zinc-blende GaP (space group F-43m), pair made of an O atom occupying a P lattice site and a Ga monovacancy (O_P–V_Ga), charge -1, spin 1/2, about C1 symmetry, nucleus: Ga with 4 P at 2.36 to 2.41 Å, 5.58 Å from the atom with the most spin by DD-PBE0 on HSE06 geometries => N↑ − N↓ in the atom's Voronoi cell 0.028 electrons
monoclinic HfO2 (space group P21/c), pair made of a Nb atom occupying a Hf lattice site and a native O interstitial (Nb_Hf–O_i), charge -2, spin 1/2, about C1 symmetry, nucleus: Hf with 8 O at 2.07 to 2.53 Å, 3.37 Å from the atom with the most spin by DD-PBE0 on HSE06 geometries => N↑ − N↓ in the atom's Voronoi cell 0.004 electrons
4H-SiC (space group P63mc), B on C's site next to Ge on Si's site, 4H polytype, charge +1, spin 1, on the hexagonal site of Si and the quasi-cubic site of C, about C1 symmetry, nucleus: Si with 3 C at 1.88 to 1.89 Å and 1 B at 1.93 Å, 1.93 Å from the atom with the most spin by PBEsol on HSE06 geometries (remark: the ground state is unsure) => N↑ − N↓ in the atom's Voronoi cell 0.009 electrons
HfZrO4 (space group Pc), pair made of a F atom occupying an O lattice site and an Y atom occupying a Zr lattice site (F_O–Y_Zr), polar orthorhombic phase, Hf and Zr in alternate (001) planes, charge +1, spin 1/2, on the O site with 1 Hf and 2 Zr at a mean 2.11 Å, about C1 symmetry, nucleus: F with 1 Hf at 2.17 Å, 1 Y at 2.20 Å, 1 Zr at 2.27 Å and 1 O at 2.41 Å, part of the defect, 3.18 Å from the atom with the most spin by hybrid DFT (HSE06) (remark: a lower, rearranged state exists) => N↑ − N↓ in the atom's Voronoi cell -0.001 electrons
diamond cubic Si (space group Fd-3m), W on Si's site, charge -1, spin 1/2, about D2d symmetry, nucleus: Si with 4 Si at 2.35 to 2.36 Å, 3.88 Å from the atom with the most spin, mean of 8 alike by r2SCAN on HSE06 geometries => N↑ − N↓ in the atom's Voronoi cell 0.006 electrons
hexagonal La2O3 (space group P-3m1), Mn on La's site, charge +2, spin 1, about C3v symmetry, nucleus: Mn with 4 O at 1.68 to 1.73 Å, part of the defect and with the most spin by r2SCAN on HSE06 geometries => N↑ − N↓ in the atom's Voronoi cell 1.719 electrons
diamond-cubic Ge, pair made of N on a lattice site and a Ge vacancy (N_Ge–V_Ge), at the measured lattice, charge -2, spin 1/2, about Cs symmetry, nucleus: Ge with 4 Ge at 2.45 to 2.47 Å, 4.32 Å from the atom with the most spin, mean of 2 alike by r2SCAN on HSE06 geometries (remark: probably depends on the cell's size; sensitive to the k-mesh) => N↑ − N↓ in the atom's Voronoi cell 0.016 electrons
β-Si3N4, Os atom occupying a Si lattice site (Os_Si), charge +2, spin 1, about Cs symmetry, nucleus: Si with 4 N at 1.70 to 1.78 Å, 2.96 Å from the atom with the most spin by PBEsol on HSE06 geometries (remark: the ground state is unsure) => N↑ − N↓ in the atom's Voronoi cell 0.012 electrons
baddeleyite (ZrO2), Cd atom occupying a Zr lattice site (Cd_Zr), charge -1, spin 1/2, about C1 symmetry, nucleus: Cd with 7 O at 2.16 to 2.48 Å, part of the defect, 2.48 Å from the atom with the most spin by hybrid DFT (HSE06) (remark: this charge is never the stable one) => N↑ − N↓ in the atom's Voronoi cell 0.018 electrons, local s-channel spin population (PAW-sphere projection) -0.006 electrons, site-projected net spin of p character (PAW sphere) -0.003 electrons, d contribution to the site's PAW-sphere spin magnetisation 0.023 electrons, Nf↑ − Nf↓ in the atom's PAW sphere 0.002 electrons
rutile SnO2, pair made of a Ga atom occupying a Sn lattice site and an In atom occupying a Sn lattice site (Ga_Sn–In_Sn), charge -1, spin 1/2, about Cs symmetry, nucleus: Sn with 6 O at 2.06 to 2.08 Å, 4.79 Å from the atom with the most spin, mean of 2 alike by hybrid DFT (HSE06) => N↑ − N↓ in the atom's Voronoi cell 0.000 electrons